{"compound": "Mo(C6H6)(CO)3 adsorbed on the Mo(110) surface precovered with 9.1 × 10^14 O atoms/cm²", "system": "1.75 nm² cell", "method": "rev-vdW-DF2", "remark": "this method missed its lab check on clean surfaces; it may split as it lands", "adsorption energy penalty vs. the clean surface (positive = weaker binding) [eV]": 0.85}
{"compound": "HCOOH on Ru(10-15) in the presence of preadsorbed Cp (1.8 × 10¹⁴ cm⁻²)", "system": "1.69 nm² cell", "method": "RPBE//rev-vdW-DF2", "remark": "the same calculation in rev-vdW-DF2 missed its lab check on clean surfaces; an adsorbed state may be short-lived; the clean surface's cell may differ in width", "adsorption energy penalty vs. the clean surface (positive = weaker binding) [eV]": 0.07}
{"compound": "AlCl3 adsorbate on the NiAl(110) slab with mixed Al–Ni termination and a pre-existing adlayer of 8.5 CO units per nm²", "system": "0.94 nm² cell", "method": "rev-vdW-DF2", "remark": "this method missed its lab check on clean surfaces; it binds differently on the clean surface", "adsorption energy penalty vs. the clean surface (positive = weaker binding) [eV]": 1.02}
{"compound": "SiHCl3 adsorbate on the CoSi(100) slab with mixed Co–Si termination and a pre-existing adlayer of 3.4 CH2CHCH2 units per nm²", "system": "1.17 nm² cell", "method": "optB88-vdW//rev-vdW-DF2", "remark": "the same calculation in rev-vdW-DF2 missed its lab check on clean surfaces; the layer rearranges into a higher form than its reference, and a lower one may exist; a pose with a barely broken bond is lower; an adsorbed state may be short-lived; it may split as it lands", "adsorption energy penalty vs. the clean surface (positive = weaker binding) [eV]": 0.32}
{"compound": "Si2H6 adsorbed on Si-terminated MnP-type RhSi(011) (axes b < a < c) precovered with 8.8 Cl per nm²", "system": "1.58 nm² cell", "method": "RPBE//rev-vdW-DF2", "remark": "the same calculation in rev-vdW-DF2 missed its lab check on clean surfaces; an adsorbed state may be short-lived; it binds differently on the clean surface", "adsorption energy penalty vs. the clean surface (positive = weaker binding) [eV]": 0.20}
{"compound": "NH2 adsorbed on Rh(111) precovered with 1.3 hfac per nm²", "system": "1.57 nm² cell, hfac: hexafluoroacetylacetonate", "method": "RPBE//rev-vdW-DF2", "remark": "the same calculation in rev-vdW-DF2 missed its lab check on clean surfaces; the clean surface's cell may differ in width", "adsorption energy penalty vs. the clean surface (positive = weaker binding) [eV]": -0.10}
{"compound": "SiH3SiH2SiH2 adsorbed on the N(CH3)2-precovered Si-terminated Mo3Si(110) surface (3.7 N(CH3)2/nm²)", "system": "1.35 nm² cell", "method": "r2SCAN+rVV10//rev-vdW-DF2", "remark": "the same calculation in rev-vdW-DF2 missed its lab check on clean surfaces; the layer rearranges into a higher form than its reference, and a lower one may exist; an adsorbate has partly split; the search may have missed a lower arrangement of the layer", "adsorption energy penalty vs. the clean surface (positive = weaker binding) [eV]": 0.31}
{"compound": "SiHI2 adsorbed on Si-terminated tetragonal WSi2(112) precovered with 4.0 N(CH3)2 per nm²", "system": "1.24 nm² cell", "method": "r2SCAN+rVV10//rev-vdW-DF2", "remark": "the same calculation in rev-vdW-DF2 missed its lab check on clean surfaces; an adsorbed state may be short-lived", "adsorption energy penalty vs. the clean surface (positive = weaker binding) [eV]": 1.05}
{"compound": "AlH(CH3)2 adsorbate on the CoAl(110) slab with mixed Al–Co termination and a pre-existing adlayer of 6.6 CH3 units per nm²", "system": "0.91 nm² cell", "method": "r2SCAN+rVV10//rev-vdW-DF2", "remark": "the same calculation in rev-vdW-DF2 missed its lab check on clean surfaces; the layer rearranges into a higher form than its reference, and a lower one may exist; an adsorbed state may be short-lived; it may split as it lands; the slab's lower magnetic state isn't used", "adsorption energy penalty vs. the clean surface (positive = weaker binding) [eV]": 0.72}
{"compound": "NH2(ad) on an Ir(211) slab preloaded with 1.6 C5H4Et groups per nm²", "system": "1.82 nm² cell", "method": "RPBE//rev-vdW-DF2", "remark": "the same calculation in rev-vdW-DF2 missed its lab check on clean surfaces; the clean surface's cell may differ in width", "adsorption energy penalty vs. the clean surface (positive = weaker binding) [eV]": 0.22}
{"compound": "Co(tmeda)Cl2 adsorbed on Si-terminated CoSi2(111) precovered with 6.1 I per nm²", "system": "1.49 nm² cell, tmeda: tetramethylethylenediamine", "method": "rev-vdW-DF2", "remark": "this method missed its lab check on clean surfaces; an adsorbed state may be short-lived; the clean surface was searched harder than the layer; it binds differently on the clean surface", "adsorption energy penalty vs. the clean surface (positive = weaker binding) [eV]": 1.99}
{"compound": "SiH2I2 adsorbed on Ni/Si-terminated NiSi(111) precovered with 1.7 CH2CHCH2 per nm²", "system": "1.16 nm² cell", "method": "rev-vdW-DF2", "remark": "this method missed its lab check on clean surfaces; an adsorbed state may be short-lived; it may split as it lands; it binds differently on the clean surface", "adsorption energy penalty vs. the clean surface (positive = weaker binding) [eV]": 0.04}